Simulation summary

Ta2MoSi6 in C222, (001) surface, 13.1 Å film | PBEsol | mean distance to the nearest neighbour 2.540 Å | distance between the film's outermost nuclei 10.94 Å | shortest distance between two atoms 2.517 Å
Hf3Sb2S3 in P-62m, (10-11) surface, 10.0 Å film | PBEsol | mean distance to the nearest neighbour 2.575 Å | distance between the film's outermost nuclei 9.184 Å | shortest distance between two atoms 2.378 Å
trigonal BaCaGa4P4 in P-3m1, trigonal, (11-20)-oriented surface, d_slab = 5.9 Å | PBE | mean distance to the nearest neighbour 2.477 Å | distance between the film's outermost nuclei 4.700 Å | shortest distance between two atoms 2.299 Å
FeSi-type CoSi, (001)-oriented surface, d_slab = 8.9 Å | PBE | mean distance to the nearest neighbour 2.317 Å | distance between the film's outermost nuclei 7.380 Å | shortest distance between two atoms 2.294 Å
rhombohedral InGa3AlP5 in R3m, rhombohedral, (11-20)-oriented surface, d_slab = 5.9 Å | r2SCAN | mean distance to the nearest neighbour 2.354 Å | distance between the film's outermost nuclei 4.667 Å | shortest distance between two atoms 2.309 Å
ZrSnS4 in P2/m, sheet, 2 layers | r2SCAN+D3(BJ) | mean distance to the nearest neighbour 2.554 Å | height between the outermost atoms 8.843 Å | mean spacing of the layers 5.926 Å
chalcostibite CuSbS2, (010)-oriented surface, d_slab = 7.7 Å | PBE | mean distance to the nearest neighbour 2.305 Å | distance between the film's outermost nuclei 6.378 Å | shortest distance between two atoms 2.240 Å
InBi, (110)-cut slab, thickness ≈ 10 Å, As substituted for the outermost Bi | PBE | mean distance to the nearest neighbour 2.777 Å | height between the outermost atoms 7.163 Å | distance from a replaced site to the nearest atom of the rest of the film 2.681 Å